Calculated properties

[ωB97M(2)//PBE0-D3(BJ)] gas-phase reaction Al(CH3CH(CH2)CH3)3 → Al(CH3CH(CH2)CH3)2(CH3) + CH3CHCH2 (remark: the same calculation in ωB97M-V missed its lab check on main-group barriers): ΔH‡(298 K), single step = 157.6 kJ/mol
[transition-state theory on optB88-vdW//r2SCAN+rVV10] AlN(0001) with a mixed 3:1 NH2:NH3 termination, one group on every top Al atom, reaction Mo(MeCp)(CO)2(NO) → Mo(MeCp)(CO)(NO)* + CO (Mo(MeCp)(CO)2(NO) = dicarbonyl(methylcyclopentadienyl)(nitrosyl)molybdenum), 1.00 nm² cell, gas at 10 Pa (remark: not checked against measurements; the polar slab has an unscreened field): E_a for desorption of the gaseous product (Arrhenius, 250 °C) = 0.17 eV, lg(k_des/s⁻¹) for gaseous product desorption, T = 250 °C = 12.0
[HSE06 hybrid DFT] H_i defect in amorphous In-Ga-Zn oxide, cation ratio In:Ga:Zn = 3:1:1, Fermi level at the conduction band minimum, against ½H2 (remark: a learned potential made the glass; not checked against measurements): sample-to-sample standard deviation of the lowest-energy-site formation energy, charge state +1 = 0.13 eV, standard deviation of the per-sample minimum formation energy over sites for q = -1 (non-hydride configurations excluded at q = -1) = 0.14 eV
[transition-state theory on ωB97M-V//PBE0-D3(BJ) with Lindemann falloff] the gas-phase reaction CH3CH(CH3)NCHCH3 → CH3CHCH2 + CH3CHNH (remark: this method missed its lab check on main-group rates): log10 k (s⁻¹) at 300 °C in 100 Pa N2 = -13.2
[r2SCAN meta-GGA] zinc sulfide in F-43m, #216, mode I cleavage on (111), cut between atomic planes 2.34 Å apart, with Zn outermost on one side and S on the other: rigid-body separation energy E_sep at a crack opening of 1.4 Å = 1.951 J m⁻², rigid-body separation energy E_sep at a crack opening of 1.9 Å = 2.433 J m⁻², rigid-body separation energy E_sep at a crack opening of 2.6 Å = 2.789 J m⁻², rigid-body separation energy E_sep at a crack opening of 3.6 Å = 3.005 J m⁻²
[r2SCAN+rVV10] wurtzite-type AlN(0001) capacitor with Ti-terminated TiN(111) electrodes at zero bias, 10 cation planes thick, rock-salt TiN strained to fit the film, abrupt single-domain model (remark: not checked against measurements): minimum principal strain of the electrode matched to the film (tensile positive) = 3.9 %, algebraically larger principal strain of the electrode made commensurate with the film (compression negative) = 3.9 %
[optB88-vdW//rev-vdW-DF2] H2 on W(110) (remark: the same calculation in rev-vdW-DF2 missed its lab check on binding energies): G_ads (harmonic), 10 Pa, 200 °C = 0.58 eV, G_ads (harmonic), 10 Pa, 300 °C = 0.78 eV, G_ads (harmonic), 10 Pa, 400 °C = 0.97 eV
[LDA on r2SCAN geometries] CoSi2 in Fm-3m, slip by 1/2[1-10] on (111), between atomic planes 1.52 Å apart, under 3% tensile strain along the plane's normal, counting the work against that constant stress (remark: not checked against measurements): unstable stacking-fault energy, also relaxed sideways = 1684 mJ/m²
[DFT (PBEsol)] InMgLi2 in Fm-3m, #225, r2SCAN structure: ballistic-limit conductance per cross-sectional area, current crossing the (001) plane = 0.634 ×10¹⁵ S/m², ballistic-limit conductance per cross-sectional area, current crossing the (110) plane = 0.658 ×10¹⁵ S/m², ballistic-limit conductance per cross-sectional area, current crossing the (111) plane = 0.681 ×10¹⁵ S/m²
[r2SCAN meta-GGA] oxygen at the Σ3 (111)[1-10] symmetric tilt grain boundary in fcc copper, substituting for Cu 2.6 Å from the boundary plane, one solute atom per 0.66 nm² (remark: this method missed its lab check): solute segregation energy, referenced to an interstitial site in bulk Cu (negative values favour segregation) = 0.29 eV
[rev-vdW-DF2] PF adsorbed on Si-terminated tetragonal MoSi2(112): nearest-neighbour P_ads–Si_surf distance = 2.26 Å, intramolecular F–P bond length of the adsorbed species = 1.65 Å
[r2SCAN+rVV10] amorphous Al2O3 with 7.2 OH per nm², dicarbonyl(methylcyclopentadienyl)(nitrosyl)molybdenum adsorbed on a full inhibitor layer of bis(dimethylamino)dimethylsilane (bound by SiMe2(NMe2)2 + H* → SiC4H12N* + C2H7N; 1.8 per nm²), less one molecule per cell,, 1.11 nm² cell (remark: not checked against measurements; one patch of a glass that a learned potential made; the slab has a lower form): adsorption energy for molecular (undissociated) adsorption, negative if favourable = -1.07 eV
[r2SCAN-D4//ωB97X-D3(BJ)] the gas-phase dissociative ionization e⁻ + Si(nPr)Cl2 → Si(nPr)Cl⁺ + Cl + 2 e⁻ (remark: not checked against measurements): 0 K thermochemical threshold energy = 11.58 eV
[PW6B95-D3(BJ)//ωB97X-D3(BJ)] gas-phase proton-transfer reaction SiCl(CH3)3 + HCl → SiCl2(CH3)2 + CH4: heat of reaction ΔH at 298 K = -103.8 kJ/mol
[r2SCAN meta-GGA] baddeleyite-type hafnium oxide, vanadium at the Hf position, net spin 2 μB at charge -1 and 3 μB at charge -2 (remark: this method missed its lab check): (−1/−2) defect level above the top of the valence band = 3.93 eV, (−1/−2) defect level below the bottom of the conduction band = 0.66 eV
[LC-ωPBE-D3(BJ)/SMD//B3LYP-D4] the aqueous oxidation of the Si-Si bond of Si(OSiH3)3-SiH3 (a cluster model of silicon under its native oxide) by peracetic acid, 3 further explicit waters, etchant at 1 mol/L, multistep oxidation (remark: this method missed its lab check; in ωB97M-V/SMD it lies below a neighboring minimum, so is no barrier from that side): G_rel of the Si–O bond-forming, H-transfer transition state TS1 (25 °C, zero at separated reactants) = 71.5 kJ/mol